interstitial N in a stack of orthorhombic Hf0.5Zr0.5O2 between TiN(111) electrodes with 5.6 more O per nm², 1.4 Å from the electrode's outer plane at interface 2, 6.3×10¹³ per cm² by r²SCAN (remark: one site in one model; the defect moves or rebonds away from this site; the oxide holds a little charge at the Fermi level; only its sign was checked against measurements) => shift in electron barrier height (positive if the EWF increases) 0.31 eV